First-principles data

Calculations on SiHCl2 adsorbed on Ru/Si-terminated CsCl-type RuSi(110) precovered with 3.1 PF3 per nm² (surface cell area 0.97 nm²) with rev-vdW-DF2 (remark: this method missed its lab check on clean surfaces) yield a formation energy referenced to gas-phase HCl, SiH₄ and H₂ of -2.83 eV and a change in E_ads with respect to the pristine surface (positive = less strongly bound) of 0.28 eV.
With HISS, we obtain for near-interface H interstitial in Al₂O₃/Si(001) (0.2 Å into the amorphous Al2O3 from interface 1, the upper (001) face of Si against Al2O3, bonded to 1 O at charge +1, bonded to 1 Si at charge -1, Fermi level at the VBM of Si, against H2 molecules) (remark: one site in one model; includes a wider rearrangement of the stack; not converged with the cell's size; its depth differs with its charge; not checked against measurements) a defect formation energy in charge state +1 of -0.49 eV.
Calculations on interstitial H near the interface of Al2SiO5 on GaN(0001) (5.1 Å into the GaN from interface 2, the N face, (000-1), of GaN against Al2SiO5, bonded to 1 N at charge +1, bonded to 3 Ga at charge -1, Fermi level at the VBM of GaN, against H2 molecules) with r²SCAN (remark: one site in one model; not checked against measurements) yield a defect formation energy in charge state +1 of -0.80 eV, a defect formation energy in charge state 0 of 2.91 eV and a defect formation energy in charge state -1 of 4.36 eV.
With HISS, we obtain for molecular O₂ at an interstitial site in a-InGaZnO₄ with a reduced density of 4.75 g/cm³ (adjacent to a void, where the 0 charge state is a spin-triplet O₂ molecule with one O coordinated to Zn at 2.42 Å and the other to no cation, EF at the conduction band edge, with respect to gaseous O₂) (remark: a learned potential made the glass; not checked against measurements, and a related check on crystals missed; without dispersion; one site in one model) a formation energy in charge state 0 of -0.03 eV, a formation energy in charge state -1 of -0.87 eV and a formation energy in charge state -2 of -1.42 eV.
Calculations on SiHF adsorbed on the Co/Si termination of CoSi₂(110) with rev-vdW-DF2 (remark: this method missed its lab check) yield a formation energy referenced to gas-phase HF, SiH₄ and H₂ of -1.80 eV.
With optB88-vdW//rev-vdW-DF2, we obtain for Ni(CH3C(O)CHC(CH2)O)(acac) adsorbed on Ni/Si-terminated NiSi(010) (axes b < a < c) (acac: acetylacetonate) (remark: the same calculation in rev-vdW-DF2 missed its lab check) a formation energy (reference phases: Ni(s), CH₄(g), H₂O(g), H₂(g)) of 6.96 eV.
With HISS, we obtain for interstitial O atom in the vicinity of the a-HfO₂/a-SiO₂ interface (4.0 Å from interface 1 in a-SiO₂, bonded to 2 O for q = +2 and to 3 Hf for q = -2, EF at the VBM of a-HfO₂, relative to O₂ molecules) (remark: one site in one model; its depth differs with its charge; not checked against measurements) a defect formation energy in charge state +2 of -1.32 eV and a defect formation energy in charge state +1 of -0.20 eV.
With HSE, we obtain for V_Si near the SiO₂/Si₀.₇₅Ge₀.₂₅(001) interface (Si₀.₇₅Ge₀.₂₅ strain-relaxed) (7.9 Å into Si₀.₇₅Ge₀.₂₅ from interface 1, site bonded to 1 Ge + 3 Si, EF at the Si₀.₇₅Ge₀.₂₅ VBM, against Si) (remark: one site in one model; not checked against measurements) a defect formation energy in charge state +2 of 4.27 eV, a defect formation energy in charge state +1 of 3.97 eV, a defect formation energy in charge state 0 of 3.93 eV and a defect formation energy in charge state -2 of 5.07 eV.
With optB88-vdW//rev-vdW-DF2, we obtain for (C5H5)Al(N(CH₃)₂)2 adsorbed on RuAl(110) with mixed Al/Ru termination (remark: the same calculation in rev-vdW-DF2 missed its lab check; an adsorbate's ring lies on the surface, and has nearly left its metal) a formation energy relative to gas-phase Al(N(CH₃)₂)2Cp of -3.97 eV and a formation energy (reference phases: Al(s), CH₄(g), NH₃(g), H₂(g)) of 4.95 eV.
With r²SCAN+rVV10, we obtain for the oxygen interstitial (O_i) in the vicinity of the monolayer MoS₂/a-Al₂O₃ interface (2.1 Å into the amorphous Al2O3 from interface 1, bonded to 1 Al + 1 O at charge +2, bonded to 2 Al + 1 H at charge -2, Fermi level at the VBM of monolayer MoS2, against O2 molecules) (remark: one site in one model; includes a wider rearrangement of the stack; not converged with the cell's size; an unsure charge correction; not checked against measurements) a defect formation energy in charge state +2 of 0.82 eV.
Calculations on an O vacancy near the interface of amorphous SiO2 on β-Ga2O3(-201) (1.7 Å into the β-Ga2O3 from interface 1, at a site bonded to 3 Ga, Fermi level at the VBM of β-Ga2O3, against O2 molecules) with HISS (remark: one site in one model; a nearby site is lower; a lower state of another sort isn't counted; not converged with the cell's size; not checked against measurements) yield a defect formation energy in charge state +2 of -3.00 eV.
Calculations on SiH₃SiH₂ adsorbed on Br-precovered Mo(321) with 6.3 Br atoms per nm² (surface cell area 1.11 nm²) with optB88-vdW//rev-vdW-DF2 (remark: the same calculation in rev-vdW-DF2 missed its lab check on clean surfaces; the layer rearranges into a higher form than its reference, and a lower one may exist) yield a formation energy relative to SiH₄(g) and H₂(g) of -1.18 eV.
Calculations on Mo(PF₃)₅ adsorbed on the Mo/N-terminated (001) surface of β-Mo₂N with RPBE//rev-vdW-DF2 (remark: the same calculation in rev-vdW-DF2 missed its lab check; some starts fell apart, so it may be short-lived) yield a formation energy (reference phases: Mo(s), HF(g), PH₃(g), H₂(g)) of -6.36 eV.
With r²SCAN, we obtain for a Ge vacancy near the pseudomorphic Si₀.₅Ge₀.₅/Si(001) interface (interface 1, 7.7 Å on the Si₀.₅Ge₀.₅ side, 3 Ge + 1 Si coordination at the site, EF = EV of Si₀.₅Ge₀.₅, vs. Ge) (remark: one site in one model; a nearby site is lower; a lower state of another sort isn't counted; not checked against measurements) a defect formation energy in charge state 0 of 2.79 eV and a defect formation energy in charge state -1 of 2.89 eV.
Calculations on CH3CHOH adsorbed on Rh(111) precovered with 2.5 Me-amd per nm² (1.57 nm² cell, Me-amd: N,N'-dimethylacetamidinate) with rev-vdW-DF2 (remark: this method missed its lab check on clean surfaces) yield a formation energy referenced to gas-phase CH₄, H₂O and H₂ of 1.34 eV.
With r²SCAN+rVV10//rev-vdW-DF2, we obtain for cyclo[CCHCHCHCH] adsorbed on Si-terminated PtSi(011) (axes b < a < c) precovered with 15.8 Si per nm² (surface cell area 1.58 nm²) (remark: the same calculation in rev-vdW-DF2 missed its lab check on clean surfaces; the surface itself rearranges; the search may have missed a lower arrangement of the layer) a formation energy relative to CH₄(g) and H₂(g) of 5.85 eV and a change in E_ads with respect to the pristine surface (positive = less strongly bound) of -0.04 eV.
With optB88-vdW//rev-vdW-DF2, we obtain for CH₃O on C₂H₅/Ru(0001) at a precoverage of 5.9 C₂H₅/nm² (surface cell area 1.02 nm²) (remark: the same calculation in rev-vdW-DF2 missed its lab check on clean surfaces) a formation energy referenced to gas-phase CH₄, H₂O and H₂ of 0.93 eV and a change in E_ads with respect to the pristine surface (positive = less strongly bound) of 0.65 eV.
With optB88-vdW//rev-vdW-DF2, we obtain for atomic H on Ni₂Si(100) (δ phase, axes b < a < c, Ni-terminated) precovered with 9.6 SiCl per square nanometre (surface cell area 1.05 nm²) (remark: the same calculation in rev-vdW-DF2 missed its lab check on clean surfaces; an adsorbed state may be short-lived) a reaction energy of formation from gaseous H₂ of 0.36 eV and a change in E_ads with respect to the pristine surface (positive = less strongly bound) of 0.57 eV.
With r²SCAN, we obtain for interstitial O atom in the vicinity of the a-Al₂O₃/a-In₃GaZn₂O₈ interface (in a-Al₂O₃ 1.5 Å from interface 2, bound to 2 O at charge +2, to 2 Al + 1 Ga at charge -2, Fermi energy at the a-In₃GaZn₂O₈ valence-band edge, against the isolated O₂ molecule) (remark: one site in one model; its depth differs with its charge; not checked against measurements) a defect formation energy in charge state +1 of 0.84 eV.
Calculations on a near-interface V_Ga for SiO₂ on polar-face Al₀.₂₅Ga₀.₇₅N (1.2 Å into the Al0.25Ga0.75N from interface 2, the N face, (000-1), of Al0.25Ga0.75N against SiO2, at a site bonded to 4 N, Fermi level at the VBM of Al0.25Ga0.75N, against α-Ga) with HISS (remark: one site in one model; the defect moves or rebonds away from this site; not converged with the cell's size; an unsure charge correction; a hybrid's energy for a metal is a doubtful reference; not checked against measurements) yield a defect formation energy in charge state -3 of 13.54 eV.
With rev-vdW-DF2, we obtain for cyclo[C(CH3)CH2CH2CH2CH2] adsorbed on Ir(100) (remark: this method missed its lab check) a formation energy relative to CH₄(g) and H₂(g) of 3.55 eV.
Calculations on atomic H adsorbed on Si-terminated MnP-type RhSi(011) (axes b < a < c) precovered with 12.6 H per nm² (1.58 nm² cell) with RPBE//rev-vdW-DF2 (remark: the same calculation in rev-vdW-DF2 missed its lab check on clean surfaces) yield a reaction energy of formation from gaseous H₂ of 0.26 eV and a change in E_ads with respect to the pristine surface (positive = less strongly bound) of 0.48 eV.
Calculations on chlorine incorporated in place of oxygen in an amorphous In-Zn-O network (In-to-Zn ratio of 1 to 5) (O site, d(In–O) = 2.04, 2.08, 2.13 Å in the defect-free cell, EF = E_CBM, chemical potentials from ½Cl₂ and ½O₂) with r²SCAN (remark: a learned potential made the glass; not checked against measurements; one site in one model; the ion has left its site, so it's more like an interstitial near a neutral vacancy; in a larger cell the conduction band may take its electrons) yield a formation energy in charge state -1 of 2.09 eV.
With r²SCAN, we obtain for W on Si's site near the interface of SiO2 on Si(001) (model 3) (1.4 Å into the amorphous SiO2 from interface 2, at a site bonded to 4 O, Fermi level at the VBM of Si, against bcc W and Si) (remark: one site in one model; includes a wider rearrangement of the stack; not checked against measurements) a defect formation energy in charge state -1 of 6.29 eV.
Calculations on an N vacancy near the interface of HfO2 on GaN(0001) (1.5 Å into the GaN from interface 1, the Ga face, (0001), of GaN against HfO2, at a site bonded to 4 Ga, Fermi level at the VBM of GaN, against N2 molecules) with r²SCAN (remark: one site in one model; not checked against measurements) yield a defect formation energy in charge state 0 of 3.98 eV and a defect formation energy in charge state -1 of 6.04 eV.
Calculations on a Ga vacancy near the interface of Al₂O₃ on In₀.₅Ga₀.₅As(001) with As surface termination (8.3 Å into the In0.5Ga0.5As from interface 1, the upper As-terminated (001) face of In0.5Ga0.5As against Al2O3, at a site bonded to 4 As, Fermi level at the VBM of In0.5Ga0.5As, against α-Ga) with HSE (remark: one site in one model; not converged with the cell's size; a broken-symmetry spin state; a hybrid's energy for a metal is a doubtful reference; not checked against measurements) yield a defect formation energy in charge state -1 of 4.17 eV.
With HSE, we obtain for a single Ge vacancy in the near-interface region of Al₂O₃ on (001)-oriented Ge (3.3 Å into the Ge from interface 1, upper (001) face of Ge against Al₂O₃, site bonded to 4 Ge, EF at the Ge VBM, vs. Ge) (remark: one site in one model; includes a wider rearrangement of the stack; its rebonding leaves an atom further out short of a bond; not converged with the cell's size; not checked against measurements) a defect formation energy in charge state 0 of 1.83 eV.
With optB88-vdW//rev-vdW-DF2, we obtain for Ti(N(CH3)2)Cl adsorbed on Si/Ti-terminated C54-TiSi2(131) (axes a < b < c) (remark: the same calculation in rev-vdW-DF2 missed its lab check) a formation energy (reference states: Ti(s), CH₄(g), NH₃(g), HCl(g), H₂(g)) of -2.94 eV.
Calculations on Al substituting for Ga near the a-Al₂O₃/a-InGaZnO₄ interface (2.2 Å into the amorphous InGaZnO4 from interface 1, at a site bonded to 5 O, Fermi level at the VBM of amorphous InGaZnO4, against fcc Al and α-Ga) with r²SCAN (remark: one site in one model; includes a wider rearrangement of the stack; not checked against measurements) yield a defect formation energy in charge state +2 of -3.77 eV and a defect formation energy in charge state +1 of -2.91 eV.
Calculations on the hydrogen interstitial (H_i) in the vicinity of the monolayer MoS₂/a-SiO₂ interface (0.4 Å into the monolayer MoS2 from interface 1, bonded to 1 O at charge +1, bonded to 1 S at charge -1, Fermi level at the VBM of monolayer MoS2, against H2 molecules) with HSE06+D3(BJ) (remark: one site in one model; not checked against measurements) yield a defect formation energy in charge state 0 of 1.49 eV and a defect formation energy in charge state -1 of 3.29 eV.
With HISS, we obtain for interstitial Cu near the interface of HfO2/SiO2 on Si(001) (model 2) (2.4 Å into the amorphous SiO2 from interface 3, the second interface of SiO2 with HfO2, bonded to 2 O at charge +1, Fermi level at the VBM of Si, against fcc Cu) (remark: one site in one model; a hybrid's energy for a metal is a doubtful reference; not checked against measurements) a defect formation energy in charge state +1 of 0.90 eV.
With optB88-vdW//rev-vdW-DF2, we obtain for H on TaSi₂(101̄2), Si-terminated and precovered with 5.9 Si adatoms/nm² (surface cell area 1.53 nm²) (remark: the same calculation in rev-vdW-DF2 missed its lab check on clean surfaces; the search may have missed a lower arrangement of the layer) a reaction energy of formation from gaseous H₂ of -0.31 eV and a change in E_ads with respect to the pristine surface (positive = less strongly bound) of 0.02 eV.